Simulation summary

Pd1 Pt2 Y3 (space group #65) was studied in r2SCAN, where its field gradient Vzz (Pt) equals -1.34 ×10²¹ V/m² and its field gradient's asymmetry (Pt) equals 0.49. IrSb3S6 (space group P21/m) was studied in r2SCAN+rVV10, where its field gradient Vzz (Ir) equals -12.4 ×10²¹ V/m², its field gradient's asymmetry (Ir) equals 0.81, its quadrupole coupling size (Ir) equals 244 MHz and its highest NQR line (Ir) equals 135 MHz. NbAu2Zn (space group P4/mmm) was studied in r2SCAN, where its field gradient Vzz (Au) equals -1.28 ×10²¹ V/m² and its field gradient's asymmetry (Au) equals 0.00. Au1 C2 Rb1 (space group #123) was studied in r2SCAN, where its field gradient Vzz (Au) equals -101 ×10²¹ V/m² and its field gradient's asymmetry (Au) equals 0.00. Au1 Ga2 Ti1 (space group #63) was studied in r2SCAN, where its field gradient Vzz (Au) equals -12.5 ×10²¹ V/m² and its field gradient's asymmetry (Au) equals 0.29. Within r2SCAN, Au1 C1 N1 Ti3 (space group #164) is found to have a field gradient Vzz (Au) of -33.8 ×10²¹ V/m², a field gradient's asymmetry (Au) of 0.00, a quadrupole coupling size (Au) of 447 MHz and a highest NQR line (Au) of 223 MHz. Within r2SCAN, Co2 Ir1 Nb1 (space group #63) is found to have a field gradient Vzz (Ir) of -9.81 ×10²¹ V/m², a field gradient's asymmetry (Ir) of 0.32, a quadrupole coupling size (Ir) of 194 MHz and a highest NQR line (Ir) of 98.5 MHz. Within r2SCAN, Ba1 Ge2 Pt1 Zn1 (space group #119) is found to have a field gradient Vzz (Pt) of 0.97 ×10²¹ V/m² and a field gradient's asymmetry (Pt) of 0.00. Within r2SCAN, Cr1 Ir1 Mo1 Ni1 (space group #47) is found to have a field gradient Vzz (Ir) of -6.23 ×10²¹ V/m², a field gradient's asymmetry (Ir) of 0.08, a quadrupole coupling size (Ir) of 123 MHz and a highest NQR line (Ir) of 61.5 MHz. Within r2SCAN+rVV10, GdNpSe4 (space group Imm2) is found to have a field gradient Vzz (Gd) of -2.32 ×10²¹ V/m², a field gradient's asymmetry (Gd) of 0.26, a quadrupole coupling size (Gd) of 71.2 MHz and a highest NQR line (Gd) of 36.0 MHz. Within r2SCAN, Rh4AuZn5 (space group P4/mmm) is found to have a field gradient Vzz (Au) of -14.5 ×10²¹ V/m², a field gradient's asymmetry (Au) of 0.00, a quadrupole coupling size (Au) of 192 MHz and a highest NQR line (Au) of 96.2 MHz. EuIr2B2 (space group Fddd) was studied in r2SCAN, where its field gradient Vzz (Ir) equals 29.9 ×10²¹ V/m² and its field gradient's asymmetry (Ir) equals 0.16. Ba13Au2 (space group P-1) was studied in r2SCAN, where its field gradient Vzz (Au) equals -4.42 ×10²¹ V/m², its field gradient's asymmetry (Au) equals 0.83, its quadrupole coupling size (Au) equals 58.5 MHz and its highest NQR line (Au) equals 32.4 MHz. Within r2SCAN, Au1 P1 Zr3 (space group #63) is found to have a field gradient Vzz (Au) of -25.0 ×10²¹ V/m², a field gradient's asymmetry (Au) of 0.40, a quadrupole coupling size (Au) of 330 MHz and a highest NQR line (Au) of 169 MHz. Ag2 Br6 Hg1 Pb1 (space group #146) was studied in r2SCAN+rVV10, where its field gradient Vzz (Hg) equals 2.88 ×10²¹ V/m², its field gradient's asymmetry (Hg) equals 0.00, its quadrupole coupling size (Hg) equals 26.9 MHz and its highest NQR line (Hg) equals 13.5 MHz. Ga2 Pt1 Rh3 (space group #26) was studied in r2SCAN, where its field gradient Vzz (Pt) equals -9.30 ×10²¹ V/m² and its field gradient's asymmetry (Pt) equals 0.14. Within r2SCAN+rVV10, Hg1 Te2 Zn1 (space group #160) is found to have a field gradient Vzz (Hg) of -2.00 ×10²¹ V/m², a field gradient's asymmetry (Hg) of 0.00, a quadrupole coupling size (Hg) of 18.7 MHz and a highest NQR line (Hg) of 9.37 MHz. Au1 Ga2 La1 Mg1 (space group #44) was studied in r2SCAN, where its field gradient Vzz (Au) equals 14.3 ×10²¹ V/m², its field gradient's asymmetry (Au) equals 0.07, its quadrupole coupling size (Au) equals 189 MHz and its highest NQR line (Au) equals 94.5 MHz. Ce1 Os2 Si2 (space group #139) was studied in r2SCAN, where its field gradient Vzz (Os) equals 15.5 ×10²¹ V/m², its field gradient's asymmetry (Os) equals 0.00, its quadrupole coupling size (Os) equals 322 MHz and its highest NQR line (Os) equals 161 MHz. Hf1 Ni2 Pt1 (space group #63) was studied in r2SCAN, where its field gradient Vzz (Pt) equals 16.3 ×10²¹ V/m² and its field gradient's asymmetry (Pt) equals 0.63. B1 Pt6 Zn2 (space group #225) was studied in r2SCAN, where its field gradient Vzz (Pt) equals -7.59 ×10²¹ V/m² and its field gradient's asymmetry (Pt) equals 0.00. Ti4Ru3Pt (space group Pmmm) was studied in r2SCAN, where its field gradient Vzz (Pt) equals 5.20 ×10²¹ V/m² and its field gradient's asymmetry (Pt) equals 0.22. Hf1 Pt7 Si2 (space group #139) was studied in r2SCAN, where its field gradient Vzz (Hf) equals -2.17 ×10²¹ V/m², its quadrupole coupling size (Hf) equals 177 MHz, its highest NQR line (Hf) equals 37.9 MHz and its field gradient Vzz (Si) equals 0.36 ×10²¹ V/m². Au2 Sr3 (space group #148) was studied in r2SCAN, where its field gradient Vzz (Au) equals -8.99 ×10²¹ V/m², its field gradient's asymmetry (Au) equals 0.92, its quadrupole coupling size (Au) equals 119 MHz and its highest NQR line (Au) equals 67.2 MHz. Within r2SCAN, Ir1 Mg6 (space group #63) is found to have a field gradient Vzz (Ir) of 6.01 ×10²¹ V/m², a field gradient's asymmetry (Ir) of 0.63, a quadrupole coupling size (Ir) of 119 MHz and a highest NQR line (Ir) of 63.1 MHz. Au1 Ir1 S2 (space group #166) was studied in r2SCAN, where its field gradient Vzz (Au) equals -49.3 ×10²¹ V/m², its field gradient's asymmetry (Au) equals 0.00, its quadrupole coupling size (Au) equals 652 MHz, its highest NQR line (Au) equals 326 MHz, its field gradient Vzz (Ir) equals 14.6 ×10²¹ V/m² and its field gradient's asymmetry (Ir) equals 0.00. Within r2SCAN, Y3Au2Si4 (space group C2/m) is found to have a field gradient Vzz (Au) of 22.2 ×10²¹ V/m², a field gradient's asymmetry (Au) of 0.19, a quadrupole coupling size (Au) of 294 MHz and a highest NQR line (Au) of 148 MHz. Au2 K2 Pa1 Te4 (space group #12) was studied in r2SCAN+rVV10, where its field gradient Vzz (Au) equals 41.9 ×10²¹ V/m² and its field gradient's asymmetry (Au) equals 0.28. Within r2SCAN, Li7AuN2 (space group Cmmm) is found to have a field gradient Vzz (Au) of 4.56 ×10²¹ V/m², a field gradient's asymmetry (Au) of 0.86, a quadrupole coupling size (Au) of 60.3 MHz and a highest NQR line (Au) of 33.7 MHz. Within r2SCAN, Ga1 Nb6 Pt1 (space group #139) is found to have a field gradient Vzz (Pt) of -7.37 ×10²¹ V/m² and a field gradient's asymmetry (Pt) of 0.00. Within r2SCAN, Ba2 Pt1 Si3 (space group #69) is found to have a field gradient Vzz (Pt) of 43.4 ×10²¹ V/m² and a field gradient's asymmetry (Pt) of 0.01. Within r2SCAN, Ag1 Pt1 Sr2 (space group #38) is found to have a field gradient Vzz (Pt) of 11.3 ×10²¹ V/m² and a field gradient's asymmetry (Pt) of 0.59.